Task: estimate the DFT-PBE result for a neutral S monovacancy in PbS in I4/mmm, no. 139 (under +2.25% of biaxial strain in the (001) plane, 32-atom cell).
Answer: mean outward relaxation of the nearest neighbours around the defect -0.026 Å and greatest distance moved by any host atom 0.045 Å

Task: estimate the DFT-PBEsol result for a neutral Si monovacancy (site 1 of 2) in ordered Sn$_{0.1}$Si$_{0.4}$Ge$_{0.5}$ in Cm, no. 8 (30-atom cell).
Answer: mean outward relaxation of the nearest neighbours around the defect -0.530 Å and greatest distance moved by any host atom 1.957 Å

Q: What does DFT-PBE give for a neutral Nb monovacancy in rhombohedral KNbO$_3$ (35-atom cell)?
A: The mean outward relaxation of the nearest neighbours around the defect is 0.279 Å and the greatest distance moved by any host atom is 0.527 Å.

Task: estimate the DFT-PBEsol result for a neutral In-on-Cu antisite in CuAgIn2S4 in P-4m2 (32-atom cell).
Answer: mean outward relaxation of the nearest neighbours around the defect 0.268 Å and greatest distance moved by any host atom 0.360 Å

Task: estimate the DFT-PBEsol result for neutral In on the P site (next to 2 Ga and 2 In) in In$_3$GaP$_2$As$_2$ in Pmm2, no. 25 (32-atom cell).
Answer: mean outward relaxation of the nearest neighbours around the defect 0.188 Å and greatest distance moved by any host atom 0.246 Å

Task: estimate the DFT-r2SCAN result for neutral Zr on the Hf site in HfZr$_2$AlC$_4$ in Pmmm, no. 47 (32-atom cell).
Answer: mean outward relaxation of the nearest neighbours around the defect 0.020 Å and greatest distance moved by any host atom 0.022 Å

Q: What does DFT-PBEsol give for a neutral Fe monovacancy in Li$_3$FeN$_2$ in C2/c, no. 15 (24-atom cell)?
A: The mean outward relaxation of the nearest neighbours around the defect is 0.151 Å and the greatest distance moved by any host atom is 0.414 Å.

Q: What does r²SCAN+rVV10 give for a neutral W monovacancy (site 2 of 2) in NbW$_3$Se$_8$ in P-6m2, no. 187 (36-atom cell)?
A: The mean outward relaxation of the nearest neighbours around the defect is 0.031 Å and the greatest distance moved by any host atom is 0.058 Å.

Q: What does DFT-r2SCAN give for a neutral In monovacancy in In$_2$GaTe$_3$ in P-3m1, no. 164 (24-atom cell)?
A: The mean outward relaxation of the nearest neighbours around the defect is 0.053 Å and the greatest distance moved by any host atom is 0.181 Å.

Q: What does DFT-PBE give for a neutral Fe-on-Pd antisite in Fe2Pt3PdNi2 in Cmmm (32-atom cell)?
A: The mean outward relaxation of the nearest neighbours around the defect is -0.047 Å and the greatest distance moved by any host atom is 0.064 Å.

Q: What does DFT-PBE give for neutral Zn on the Pd site (next to 1 Mn, 8 Pd and 4 Zn) in MnPd$_4$Zn in P2$_1$/m, no. 11 (24-atom cell) (remark: not the ground state)?
A: The mean outward relaxation of the nearest neighbours around the defect is -0.009 Å and the greatest distance moved by any host atom is 0.156 Å.

Q: What does DFT-PBE give for a neutral Sn monovacancy in rutile SnO$_2$ (24-atom cell)?
A: The mean outward relaxation of the nearest neighbours around the defect is 0.099 Å and the greatest distance moved by any host atom is 0.114 Å.